Computed values

hawleyite (cadmium sulphide), scandium dopant on a cadmium site, at the chemical-potential limit giving the lowest formation energy, Δμ(Sc) = -3.16 eV, Δμ(Cd) = 0 eV (elemental references) / r2SCAN with HSE06 band edges (remark: not checked against measurements) / formation energy in the +1 charge state with the Fermi level at the valence band maximum -1.07 eV / midgap formation energy -0.02 eV
amorphous In-Zn mixed oxide with a molar In-to-Zn ratio of 1:3, In atom (bonded to 5 O; 3.48 Å from the defect) at an O vacancy holding one H (charge -1; as H on metal; the missing O was bonded to 1 In and 3 Zn; nearest metals Zn at 1.5 Å, Zn at 1.9 Å, In at 2.2 Å, Zn at 2.7 Å and Zn at 2.9 Å) / r2SCAN (remark: such values missed their lab check, which had only other elements; a learned potential made the glass; it may ionize in a larger cell; metals trap two of the electrons, and in HSE06 such forms are almost never as stable as charge +1) / nuclear quadrupole interaction constant C_Q(¹¹⁵In) 152 MHz / asymmetry ηQ of the quadrupole coupling tensor 0.62
hexagonal lanthana, chromium dopant on a lanthanum site, charge -2, spin 5/2, about C1 symmetry, nucleus: O with 5 La at 2.42 to 2.80 Å, 3.0 Å from the atom with the most spin / r2SCAN on HSE06 geometries (remark: this charge is never the stable one; the ground state is unsure) / electric quadrupole interaction constant eQV_zz/h of O-17 0.76 MHz / Voronoi spin population of the atom 0.062 electrons
c-silicon, selenium–tellurium complex (Se_Si–Te_Si), net spin moment: 0 μB for charge +2, 1 μB for charge +1 / r2SCAN (remark: such barriers missed their lab check, and real ones can be far lower) / nonradiative electron capture barrier in the Marcus approximation, charge state +2 before capture 0.79 eV / Marcus barrier for hole capture in charge state +1 1.25 eV
carbon on oxygen's site with extra hydrogen near the interface of amorphous SiO2 on amorphous InGaZnO4, model 2, 1.9 Å into the a-InGaZnO4 from interface 1 / HISS (remark: one site in one model; a metastable level in HSE06; the glass itself may hold the carrier; its depth differs with its charge; the same calculation in HSE06 missed its lab check) / ε(0/-1) − E_VBM, a-InGaZnO4 2.74 eV
titanium in place of an tungsten atom in amorphous W64B20N16, average over sites / PBEsol on r2SCAN geometries (remark: not checked against measurements; a learned potential made the glass; sites were chosen for an easy hop of the host's atom) / Eb(solute–V_W), neighbouring pair, positive for attraction 0.34 eV
reaction AlH(CH3)2* → AlH(CH3)* + CH3* on Al/Co-terminated CoAl(110) precovered with 6.6 Cl per nm², slab cell with a surface area of 0.91 nm² / r2SCAN+rVV10//rev-vdW-DF2 (remark: this method puts whole depositions too far uphill; a bond is so stretched that an adsorbate may be little more than its pieces; an adsorbed state may be short-lived; the slab's lower magnetic state isn't used) / reaction energy with each species adsorbed separately -0.29 eV
amorphous HfO2 on amorphous InGaZnO4, Hf atom (bonded to 6 O at 1.96 to 2.41 Å; 2.8 Å from the defect's centre; 4.6 Å into the amorphous HfO2 from the interface) at interstitial H (charge +1; 3.3 Å into the amorphous HfO2 from the interface) in a stack / r2SCAN ΔSCF on HSE06 geometries (remark: atoms' shifts narrowly missed their lab check; one small model of the interface; the frozen core made Hf's shifts 21% too large in test molecules) / Hf 4f chemical shift relative to the same atom in the absence of the defect 0.31 eV
O(2×2)/Ru(0001) surface with hcp-site O at 1/4 ML coverage, C atom (in C8H20N2Si; bonded to 3 H and C; C-C 1.53 Å; one of 5 alike) of reacted SiH2(NHtBu)2 (split into C8H20N2Si (on O and Ru) and 2 × H (on Ru)), surface coverage 0.57 nm⁻² / PBEsol ΔSCF on r2SCAN+rVV10 geometries (remark: its lab check passed, but had no case like this; other products may be lower) / binding energy of the C 1s photoemission line (zero at the Fermi level, calibrated using one measured line) 284.50 eV
B in-diffusion at Al-terminated NiAl(100), from the most stable adsorbed state of B to its most stable absorbed state at depth ≤ 2.15 Å, at 1.5 atoms/nm² / RPBE + harmonic transition-state theory on rescaled rev-vdW-DF2 geometries and vibrations (remark: not checked against measurements; the saddle leads to a state with a displaced host atom) / log10 k (k in s⁻¹) at 200 °C -10.0 / log10 k (k in s⁻¹) at 300 °C -6.0 / log10 k (k in s⁻¹) at 400 °C -3.1
an O vacancy near the interface of orthorhombic HfO2(100) on amorphous SiO2, 0.3 Å into the orthorhombic HfO2 from interface 2, at a site bonded to 2 Hf + 1 Si / HSE06 (remark: one site in one model) / net magnetic moment (spin only) in charge state +1 1 μB / minimum Si-Hf distance across the vacancy (q = +1) 3.24 Å / peak single-atom spin from Hirshfeld population analysis, on Si, in the +1 charge state 0.48 μB
(110) surface of tungsten, initially bare, with 3.5 hydrogen atoms added per square nanometer, recoil ejection of W from the surface, outward kick perpendicular to the surface on the W atom (10 W-W plus 1 W-H surface bonds, 1.06 Å below the top atom), 0.85 nm² supercell at 0 K / r2SCAN molecular dynamics (remark: not checked against measurements; the free atom's calculated spin isn't the real one's) / est. post-escape outward K.E. of W (recoil energy 11.21 eV) 0.45 eV / est. post-escape outward K.E. of W (recoil energy 14.39 eV) 3.79 eV
Ge(100)-(2×1), with one H on each dimer atom, reaction Ge-H* + SiH2Cl2 → Ge-Cl* + SiH3Cl (ligand's swap with surface hydrogen), 1.28 nm² cell / transition-state theory on rev-vdW-DF2//r2SCAN+rVV10 (remark: not checked against measurements) / log10(k/s⁻¹) from the adsorbed state at 300 °C 2.3 / log10(k/s⁻¹) from the adsorbed state at 400 °C 3.8
the second transition state in the aqueous oxidation of the Cd-S bond of Cd(OH)(H2O)2-SH (a cluster model of CdS) by Br2, 3 further explicit waters, etchant at 1 mol/L, multistep oxidation; at this point: Br-Br breaks and 2 H transfers / B3LYP-D4/C-PCM / Cd–S distance to the leaving group 2.641 Å / imaginary frequency magnitude 638 cm⁻¹
SrTiO3 (amorphous), reaction Sr-O + H2 → Sr-H + H-O of one molecule with one Sr-O bond, a single bond of length 2.54 Å selected for low TS energy, target Sr bound to 7 O, departing O bound to 1 Ti plus 3 Sr at 100°, 104° and 146° from the bond / rev-vdW-DF2 on r2SCAN+rVV10 geometries (remark: the same calculation in r2SCAN+rVV10 missed its lab check on reaction energies; a learned potential made the glass; other bonds change too; the search is unsure in glasses with a metal; reducing the cations instead may be far more favourable; the attacked bond doesn't fully break) / product-state energy with the free molecule plus empty glass as the zero of energy (negative = more stable) 0.36 eV
a Ge dangling bond (backed by two Si and one Ge) with added OH near the interface of SiO2 on relaxed Si0.25Ge0.75(001), 0.9 Å into the Si0.25Ge0.75 from interface 1 / HSE06 (remark: one site in one model; the site was built around H, so may be tight; a lower structure may be missing; not checked against measurements) / free-radical OH binding energy (positive for binding), total charge 0 unchanged 3.87 eV / binding energy (positive if bound) relative to a free OH radical, Fermi level at the VBM of Si0.25Ge0.75 3.87 eV / OH binding energy vs. the free radical, positive when bound, EF at Si0.25Ge0.75 mid-gap 3.68 eV / Eb(OH) relative to the isolated OH radical, Eb > 0 if bound, EF = EC of Si0.25Ge0.75 3.26 eV
reaction Co(tmeda)Cl2* + BH2* → Co(tmeda)Cl* + BH2Cl* on Co(0001), tmeda: tetramethylethylenediamine / rev-vdW-DF2 (remark: this method missed its lab check; a bond is so stretched that an adsorbate may be little more than its pieces; the barrier may be far too high, as the path may not begin at the reactant's lowest pose; the path's real top is probably higher; only an estimate, as no saddle converged; further bonds break past the saddle) / barrier height from the separately adsorbed reactants 1.59 eV
diffusion of the Cu vacancy in bulk θ-CuAl2 / rev-vdW-DF2 (remark: the same calculation in r2SCAN missed its lab check) / migration barrier Em 0.69 eV
ZrO2(-111) (monoclinic, clean surface), N atom (bonded to 2 C and Si, and to Zr of the surface; one of 2 alike) of intact adsorbed SiH(NMe2)3, surface coverage 0.75 nm⁻² / PBEsol ΔSCF on r2SCAN+rVV10 geometries (remark: its lab check passed, but had no case like this) / EB(N 1s) (adsorbate-free surface E_vac = 0, calibrated to one experimental line) 403.12 eV
amorphous In-Ga-Zn oxide (In:Ga:Zn = 1:1:4), O atom (neighbours Ga at 1.87 Å (which has 4 O), Zn at 2.00 Å (4 O), Zn at 2.07 Å (4 O), Zn at 2.15 Å (4 O); 3.15 Å from the defect) at an O vacancy (charge +2; the missing O was bonded to 1 In, 1 Ga and 2 Zn; nearest metals Zn at 2.6 Å, In at 2.6 Å, Ga at 2.7 Å, Zn at 2.8 Å and Ga at 3.2 Å) / r2SCAN with a full core hole (remark: such values missed their lab check; a learned potential made the glass) / O K-edge NEXAFS onset shift referenced to the same atom without the defect 0.26 eV / defect-induced shift of the same atom's O K-edge absorption centroid -0.13 eV
cubic yttria in Ia-3, #206, titanium dopant on an yttrium site, Y site with O coordination number 6 and average bond distance 2.28 Å, supercell moment 1 μB for charge 0, 2 μB for charge -1 / HSE06 (remark: the host also self-traps holes; such energies were too low in their lab check) / Eem for hole capture at q = -1 (vertical, if radiative) 3.97 eV
beta-silicon nitride in P63/m, #176, iron dopant on a silicon site, ground-state configuration in each charge state / HSE06 (remark: not checked against measurements) / (1-/2-) CTL above the VBM 3.71 eV / shift per unit pressure of the (-1/-2) defect level measured from the valence band edge, ET − EV 17 meV/GPa / shift per unit pressure of the (-1/-2) trap depth measured from the conduction band edge, EC − ET -3 meV/GPa
zinc-blende SiGe in F-43m, Hg on Si's site, an ordered alloy, charge 0, spin 1, about C3v symmetry, nucleus: Si with 4 Ge at 2.37 to 2.40 Å, 4.78 Å from the atom with the most spin, mean of 3 alike / r2SCAN on HSE06 geometries (remark: the ground state is unsure) / Voronoi spin population of the atom 0.017 electrons
the reaction NiCl2* + H* → NiCl* + HCl* on Ni/Si-terminated NiSi(111) precovered with 2.6 H per nm², 1.16 nm² cell / harmonic transition-state theory on RPBE//rev-vdW-DF2 (remark: the layer rearranges into a higher form than its reference, and a lower one may exist; it may split as it lands; the barrier may be too low, as DFT didn't follow the whole path) / 200 °C forward rate constant per site at unit coverages, log10(k/s⁻¹) 2.9 / 300 °C forward rate constant per site at unit coverages, log10(k/s⁻¹) 4.8 / 400 °C forward rate constant per site at unit coverages, log10(k/s⁻¹) 6.1